At the DFT (PBEsol) level, HfTaN (Pmn21) (on the lattice of HfZrN) shows an electronic density of states near the Fermi level (within about 0.2 eV) of 0.488 states/eV per atom, an isotropically averaged Drude plasma energy of 3.842 eV and a product of resistivity and electron mean free path, averaged over directions of 14.59 10⁻¹⁶ Ω m².
At the DFT (PBEsol) level, HfIr2Si2 (I4/mmm) shows an electronic density of states near the Fermi level (within about 0.2 eV) of 0.315 states/eV per atom, a G<sub>VRH</sub> of 104.6 GPa, an E<sub>Hill</sub> of 272.9 GPa, an elastic stiffness coefficient c<sub>11</sub> of 368.9 GPa, an elastic stiffness coefficient c<sub>12</sub> of 172.7 GPa and an elastic stiffness coefficient c<sub>13</sub> of 149.5 GPa.